With GGA-PBEsol, we obtain for Se substituting for Sb in In5NAs3Sb (R3m) (1 in 4) a density of states within about 0.4 eV of the Fermi level of 0.103 states/eV per atom.
With r²SCAN, we obtain for a neutral Ru-on-Ir antisite in Ru5Ir (P-62m) (36-atom cell) a density of states within about 0.4 eV of the Fermi level of 0.783 states/eV per atom.
Calculations on a ruthenium-for-rhodium substitution in orthorhombic RhPtGe$_2$ (#31) (site fraction 1/8) with HSE12s yield a density of states within about 0.4 eV of the Fermi level of 0.152 states/eV per atom.
With GGA-PBEsol, we obtain for a neutral native calcium interstitial in trigonal BaCaCu$_2$Si$_2$ (#164) (24 atoms per supercell) a density of states within about 0.4 eV of the Fermi level of 0.523 states/eV per atom.
Calculations on a niobium-for-zirconium substitution (site 3 of 3) in trigonal Zr$_3$SSe$_3$Te$_2$ (#156) (site fraction 1/12) with r2SCAN+rVV10+SOC yield a density of states within about 0.4 eV of the Fermi level of 0.302 states/eV per atom.
With BEEF-vdW, we obtain for hexagonal Zr$_5$Sb$_3$P (#193) a density of states within about 0.4 eV of the Fermi level of 0.580 states/eV per atom.
Calculations on orthorhombic YCu$_3$Ga$_2$ (#65) with OFR2 yield a density of states within about 0.4 eV of the Fermi level of 0.370 states/eV per atom.
Calculations on an antimony-for-bismuth substitution (5-fold site) in triclinic BaRhPdBi$_2$ (#2) (site fraction 1/12) with HSE yield a density of states within about 0.4 eV of the Fermi level of 0.471 states/eV per atom.
Calculations on MgAuCu2 (P4/mmm) with LDA yield a density of states within about 0.4 eV of the Fermi level of 0.305 states/eV per atom.
Calculations on a neutral palladium vacancy (next to 4 Mg, 6 Pd and 4 Sc) in tetragonal MgSc$_2$Pd$_3$ (#123) (24 atoms per supercell) with GGA-PBEsol yield a density of states within about 0.4 eV of the Fermi level of 0.568 states/eV per atom.
Calculations on a gallium-for-boron substitution (3-fold site) in monoclinic Ti$_3$B$_4$ (#12) (site fraction 1/20) with r2SCAN+rVV10 yield a density of states within about 0.4 eV of the Fermi level of 0.358 states/eV per atom.
Calculations on a titanium-for-tantalum substitution (site 1 of 3) in orthorhombic Ta$_5$Al$_3$ (#65) (site fraction 1/20) with optB86b-vdW yield a density of states within about 0.4 eV of the Fermi level of 0.648 states/eV per atom.
With GGA-PBEsol, we obtain for an arsenic-for-aluminum substitution in cubic Ti$_3$AlC (#221) (doped with 14.3% arsenic) a density of states within about 0.4 eV of the Fermi level of 0.747 states/eV per atom.
Calculations on tetragonal Ni$_5$AlS$_2$ (#139) with revTPSS yield a density of states within about 0.4 eV of the Fermi level of 0.539 states/eV per atom.
Calculations on Co substituting for Mn in VMoMn4 (F-43m) (1 in 16) with SCAN+rVV10 yield a density of states within about 0.4 eV of the Fermi level of 1.261 states/eV per atom.
With HSE, we obtain for a neutral gallium vacancy (6-fold site) in rhombohedral Pd$_6$Ga$_8$Al (#148) (30 atoms per supercell) a density of states within about 0.4 eV of the Fermi level of 0.221 states/eV per atom.
With HSE, we obtain for a neutral selenium vacancy (next to 2 In and 1 Sn) in triclinic InSnSe$_3$ (#2) (30 atoms per supercell) (remark: doubtful: the average over energy may be far from the value at the Fermi level itself, and can even change the other way) a density of states within about 0.4 eV of the Fermi level of 0.104 states/eV per atom.
With GGA-PBEsol, we obtain for Sn substituting for Ge in Sc2V2Ge2N (I4/mmm) (1 in 10) a density of states within about 0.4 eV of the Fermi level of 0.762 states/eV per atom.
Calculations on a zinc-for-platinum substitution in monoclinic ScRh$_2$PtB (#10) (site fraction 1/6) with HSEsol yield a density of states within about 0.4 eV of the Fermi level of 0.156 states/eV per atom.
With r2SCAN+D3(BJ)-ATM, we obtain for a neutral native oxygen interstitial in tetragonal Ba$_2$TiRuO$_6$ (#123) (30 atoms per supercell) a density of states within about 0.4 eV of the Fermi level of 0.151 states/eV per atom, a spin polarisation near the Fermi level of -58.97 %, a net spin moment of the cell of 6.064 μB and a largest spin moment on one atom of 1.270 μB.
With HSE, we obtain for a platinum-for-palladium substitution (site 2 of 3) in monoclinic NbPd$_5$ (#12) (doped with 5% platinum) a density of states within about 0.4 eV of the Fermi level of 0.567 states/eV per atom.
With HSE, we obtain for neutral silicon on the magnesium site in tetragonal BaMg$_2$AgSi (#107) (25 atoms per supercell) a density of states within about 0.4 eV of the Fermi level of 0.352 states/eV per atom.
Calculations on orthorhombic YScTi$_2$V$_2$Ir$_4$ (#21) with HSE yield a density of states within about 0.4 eV of the Fermi level of 0.534 states/eV per atom, a shear modulus (Hill average) of 51.35 GPa, a Young's modulus (Hill average) of 140.7 GPa, a highest zone-centre vibration of the computed cell of 363.4 cm⁻¹, a Poisson's ratio (Hill average) of 0.370 and a longitudinal speed of sound in a polycrystal of 4.943 km/s.
With SOGGA, we obtain for a silicon-for-carbon substitution in tetragonal La$_3$Rh$_2$C$_2$N$_3$ (#139) (site fraction 1/10) a density of states within about 0.4 eV of the Fermi level of 0.297 states/eV per atom.